Calculated properties

tetragonal TlInAl2Po4 (space group I422, tetragonal); HSE06 (remark: doubtful: the cell and its end members may not have kept one structure); energy of mixing from TlAlPo2 and InAlPo2 in the I4/mcm structure 1.330 meV/atom